Computed values

Within r2SCAN ΔSCF on r2SCAN+rVV10 geometries, a C atom (in C5H4; bonded to H and 2 C, and to 2 W of the surface; one of 2 alike) of the adsorbed product of the step C5H5* → C5H4* + H* (earlier: Cp is adsorbed alone) on clean W(110) (coverage 0.88 per nm²) (remark: its lab check passed, but had no case like this; the product may have lower forms) is found to have a C 1s binding energy (referenced to the Fermi level, calibrated to one measured line) of 284.81 eV.
the second reaction intermediate (IM2) in the aqueous-phase Hf–O scission of the HfO2 model cluster Hf(OH)2F-OHf(OH)3 by H3PO4 (3 further explicit waters, etchant at 1 mol/L, a path on which the metal first binds the new group; at this point: with the bond whole and a new group other than water on the metal) was studied in ωB97M-V/SMD//B3LYP-D4, where its WBI(Hf–O_leaving) equals 0.45 and its IAO charge on the leaving O equals -0.81 e.
Brittle cleavage parallel to the (100) crystallographic plane of calcium fluoride (Fm-3m) (fluorite-type structure, a cut that shares one atomic plane's atoms between the two sides, with F outermost on both sides) was studied in DFT-r2SCAN (remark: not checked against measurements; may depend on the slab's thickness), where its work of cleavage into two relaxed (1×1) surfaces equals 2.08 J/m².
Within DFT-PBEsol, the band of the O-H stretch of OH bonded to Hf (one mode per cell) at the reacting site after the step Hf-O-H* + GaMe3 → Hf-O-GaMe2* + CH4 (earlier: HfCl4 binds at O-H and loses Cl as HCl, then H2O replaces the grafted group's Cl with OH, releasing HCl (three times)) on α-cristobalite SiO2(101) surface with 4.9 single silanol groups per nm² (1.6 nm² cell) (remark: the product may have lower forms) is found to have an average bond length for the stretching mode of 0.969 angstrom.
A C atom (bonded to 2 H and C, and to Si of the surface) of intact adsorbed C2H4 on clean β-Si3N4(0001) surface (coverage 0.67 per nm²) was studied in r2SCAN ΔSCF on r2SCAN+rVV10 geometries (remark: not checked against measurements; the surface is metastable, as it has a lower form), where its C 1s core-level shift with respect to C bound to 2 H and another C in gaseous C2H4 equals -1.46 eV, its C 1s BE shift due to initial-state effects (ref. C bound to 2 H and C in C2H4 vapour) equals 0.24 eV and its relaxation contribution to the C 1s chemical shift, referenced to carbon bonded to 2 H and one C in the free C2H4 molecule equals -1.70 eV.
An In atom (bonded to 5 O; to 6 O without the defect; 3.79 Å from the defect) at an O vacancy holding one H (charge -1; as H on metal; the missing O was bonded to 4 In; nearest metals In at 1.9 Å, In at 2.1 Å, In at 2.4 Å, In at 2.9 Å and Ga at 3.5 Å) in amorphous In-Ga-Zn oxide (In:Ga:Zn = 3:2:1) was studied in DFT-r2SCAN (remark: not checked against measurements; a learned potential made the glass; it may ionize in a larger cell; metals trap two of the electrons, and in HSE06 such forms are almost never as stable as charge +1; without the cell's charged background, about 0.2 eV higher per unit of positive charge; with the core hole its sign may differ), where its ΔEB(In 1s, initial state) with respect to the pristine-film In average equals -0.15 eV and its initial-state In 1s core-level binding energy shift relative to the same atom in the defect-free structure equals 0.05 eV.
the aqueous cleavage of the Si-Si bond of SiH2F-SiH3 (a cluster model of silicon) by acid hydrolysis with H3O⁺ (3 further explicit waters, etchant at 1 mol/L, associative path) was studied in PBE0-D3(BJ)/SMD//B3LYP-D4 (remark: this method missed its lab check; probably too high, as the hydronium must stay beside the bond), where its activation free energy at 25 °C (largest rise from the reactants or any earlier minimum) equals 149.4 kJ mol⁻¹ and its log₁₀(k_TST/s⁻¹) per bond (25 °C, [etchant] = 1 M) equals -13.4.
A Ga atom (neighbours O at 1.84, 1.84 and 1.84 Å; H at 1.62 Å; nearest metal In at 2.98 Å; 1.59 Å from the defect) at an O vacancy holding one H (charge +1; as H on metal; the missing O was bonded to 1 In and 2 Ga; nearest metals Ga at 1.6 Å, In at 2.3 Å, Ga at 2.7 Å, Ga at 2.9 Å and Ga at 3.2 Å) in amorphous In-Ga-O with In:Ga = 1:5 was studied in HSE06 ΔSCF on r2SCAN geometries (remark: not checked against measurements; a learned potential made the glass; includes a lasting rearrangement of the glass; without the cell's charged background, about 0.2 eV higher per unit of positive charge), where its ΔEB(Ga 2p) with respect to the pristine-film Ga average equals 0.34 eV.
Within LAK on r2SCAN geometries, an O atom (bonded to 2 In, 1 Ga and 1 Zn; 2.96 Å from the defect) at an O vacancy with one H 2.3 Å away (charge -1; as H on metal; the missing O was bonded to 2 In and 1 Ga; the metals nearest to the vacant site are Ga at 1.4 Å, In at 1.8 Å, In at 2.2 Å, Ga at 3.3 Å and Zn at 3.5 Å) in a-InGaZnO4 cooled at a rate of 3 × 10¹² K/s (remark: such values missed their lab check; a learned potential made the glass; metals trap two of the electrons, and in HSE06 such forms are almost never as stable as charge +1) is found to have a ¹⁷O C_Q of -2.38 MHz.
the reaction HCOOH* → HCO* + OH* on Ir(111) precovered with 1.9 (EtCp) per nm² (1.61 nm² cell) was studied in harmonic transition-state theory on optB88-vdW//rev-vdW-DF2 (remark: the same calculation in rev-vdW-DF2 missed its lab check on clean surfaces' barriers), where its log10(k1/s⁻¹), forward step, T = 200 °C equals 6.8, its log10(k1/s⁻¹), forward step, T = 300 °C equals 7.3, its log10(k1/s⁻¹), forward step, T = 400 °C equals 7.8 and its 300 °C reverse rate constant per site at unit coverages, log10(k/s⁻¹) equals 8.7.
Within DFT-HSE06, the (Sc_Hf–Si_Hf) defect complex in hafnium oxide (Pca2_1) (charge 0, spin 1/2, about C1 symmetry, nucleus: Sc with 7 O at 2.03 to 2.57 Å, part of the defect, 2.57 Å from the atom with the most spin) (remark: transition-metal guests' couplings missed their lab check; a lower, rearranged state exists; the electron may be partly the host's own) is found to have an isotropic ⁴⁵Sc hyperfine coupling constant A_iso of -1.04 MHz and a ⁴⁵Sc dipolar hyperfine coupling constant T (A∥ = a_iso + 2T) of 1.00 MHz.
Within LAK on r2SCAN geometries, an O atom (bonded to 2 Ga and 2 Zn; 2.91 Å from the defect) (the higher in coupling of 2 such) at an O vacancy holding one H (charge +1; as H on metal; the missing O was bonded to 3 Ga; nearest metals Ga at 1.6 Å, Ga at 2.7 Å, Ga at 3.2 Å, Ga at 3.4 Å and Zn at 3.4 Å) in amorphous Ga-Zn oxide (Ga:Zn = 2:1) (remark: such values missed their lab check; a learned potential made the glass) is found to have a ¹⁷O C_Q of 2.25 MHz.
Hf on Al's site next to S on N's site in wurtzite AlN (P63mc) (charge 0, spin 1, about C3v symmetry, nucleus: N with 3 Al at 1.84 to 1.86 Å and 1 Hf at 2.10 Å, 2.1 Å from the atom with the most spin, mean of 3 alike) was studied in r2SCAN on HSE06 geometries, where its quadrupolar coupling constant CQ for nitrogen-14 equals -0.94 MHz and its Voronoi atomic spin population ρ equals 0.068 electrons.
Within optB88-vdW//rev-vdW-DF2, Ni(CH2CHCH2)2* → Ni(CH2CHCH2)* + CH2CHCH2* on Al-terminated NiAl(100) (remark: this method puts whole depositions too far uphill) is found to have a reaction energy with each species adsorbed separately of -1.18 eV.
The (N_O–Y_Ge) defect complex in alpha-quartz germanium dioxide (charge +1, spin 1/2, about C1 symmetry, nucleus: O with 1 N at 1.33 Å and 1 Ge at 1.84 Å, 1.33 Å from the atom with the most spin) was studied in PBEsol on HSE06 geometries (remark: a lower, rearranged state exists), where its isotropic ¹⁷O HFCC equals -13.2 MHz, its ¹⁷O anisotropic hfi parameter (A∥ − a)/2 equals -50.0 MHz, its ¹⁷O quadrupole coupling constant equals -10.6 MHz and its Voronoi atomic spin population ρ equals 0.290 electrons.
the gas-phase dissociative ionization e⁻ + Hf(NMe2)(OH)3 → Hf(OH)3 + NMe2⁺ (rearranged) + 2 e⁻ was studied in ωB97M-V//ωB97X-D3(BJ) (remark: not checked against measurements), where its 0 K thermochemical threshold energy equals 9.73 eV.
beryllium telluride (F-43m) (in shear on (111) along [11-2], other stresses relaxed) was studied in DFT-r2SCAN, where its Cauchy shear stress at 1.4% shear strain equals 0.50 GPa, its Cauchy shear stress at 3.5% shear strain equals 1.19 GPa, its Cauchy shear stress at 7% shear strain equals 2.25 GPa, its Cauchy shear stress at 10.5% shear strain equals 3.16 GPa, its Cauchy shear stress at 14% shear strain equals 3.94 GPa and its Cauchy shear stress at 17.5% shear strain equals 4.59 GPa.
Within transition-state theory on HSE06-D3(BJ)//r2SCAN+rVV10, the etch step Br2(g) → Br (on 1 O) + Br (on 1 Zr) (Br2 breaking its Br-Br bond) on clean (-111) face of ZrO2 in the monoclinic phase (1.33 nm² cell) (remark: not checked against measurements; a lower path may exist) is found to have a decadic logarithm of the barrier-crossing rate constant in s⁻¹ from the adsorbed state at 25 °C of 7.8, a decadic logarithm of the barrier-crossing rate constant in s⁻¹ from the adsorbed state at 250 °C of 9.7 and a decadic logarithm of the barrier-crossing rate constant in s⁻¹ from the adsorbed state at 600 °C of 10.7.
Within RPBE//rev-vdW-DF2, the dissociation of adsorbed Si2Cl6 into adsorbed SiCl2SiCl3 and Cl on the Si-terminated (111) surface of C54-phase TiSi2 with 8.8 preadsorbed Si atoms per nm² (1.36 nm² cell) (remark: DFT didn't follow the whole path) is found to have a reverse activation energy relative to the separately adsorbed products of 1.38 eV, an ETS relative to the gas-phase reactant of 1.32 eV and a transition-state energy relative to that on the clean surface, both referenced to the gas phase of 0.05 eV.
B_i diffusion in niobium trialuminide (I4/mmm) was studied in r2SCAN+rVV10 on rescaled r2SCAN geometries (remark: not checked against measurements), where its Em (3D diffusion, without ZPE) equals 2.44 eV and its energy barrier to diffusion in 3D with zero-point vibrational energy from r2SCAN equals 2.39 eV.
Within B3LYP-D4/C-PCM, the second transition state in the aqueous cleavage of the Si-N bond of Si(OSi(OH)3)(OH)2-NHSiH3 (a cluster model of nitride with silica on it) by H3PO4 with H3O⁺ (3 further explicit waters, etchant at 1 mol/L, its parts already together, associative path; at this point: Si-N breaks) is found to have a r(Si–N_leaving) of 2.602 angstrom and a modulus of the imaginary frequency ωi of 116 cm^-1.
Within r2SCAN ΔSCF on r2SCAN+rVV10 geometries, an Al atom (in C6H18AlN3; bonded to 3 N, and to Ge of the surface) of reacted Al(NMe2)3 (inserted into a surface Ge-Si bond) on H:Si0.5Ge0.5(100)-(2×1) with both atoms of every dimer singly H-terminated (coverage 0.82 per nm²) (remark: not checked against measurements; one random arrangement of the alloy; other products may be lower) is found to have a core-level Al 2p3/2 binding-energy shift (relative to Al bonded to 3 N in gaseous Al(NMe2)3) of -1.00 eV, an initial-state part of the Al 2p3/2 shift (relative to Al bonded to 3 N in gaseous Al(NMe2)3) of 0.90 eV and a final-state (screening) part of the Al 2p3/2 shift (relative to Al bonded to 3 N in gaseous Al(NMe2)3) of -1.90 eV.
The (Zr_In–Vac_In) defect complex in bixbyite indium oxide (charge -1, spin 1/2, on the In site with 6 O at a mean 2.18 Å and the In site with 6 O at a mean 2.19 Å, about C1 symmetry, nucleus: In with 6 O at 2.12 to 2.22 Å, 2.16 Å from the atom with the most spin) was studied in DD-PBE0 on HSE06 geometries (remark: this charge is never the stable one), where its CQ(¹¹⁵In) equals -104 MHz and its Voronoi atomic spin population ρ equals -0.006 electrons.
the surface reaction Nb(CH3)3Cl2(a) → Nb(CH3)2Cl2(a) + CH3(a) on Si-terminated NbSi2(10-12) with I preadsorbed at 5.2 atoms nm⁻² (1.53 nm² cell) was studied in harmonic transition-state theory on r2SCAN+rVV10//rev-vdW-DF2 (remark: the same calculation in rev-vdW-DF2 missed its lab check on clean surfaces' barriers; the layer rearranges into a higher form than its reference, and a lower one may exist; may be too fast, as any rise to the separated fragments isn't counted), where its log10(k1/s⁻¹), forward step, T = 200 °C equals -17.9, its log10(k1/s⁻¹), forward step, T = 300 °C equals -13.4, its log10(k1/s⁻¹), forward step, T = 400 °C equals -10.2 and its log10 of the reactive sticking coefficient at 300 °C, neglecting site blocking by the layer equals -24.5.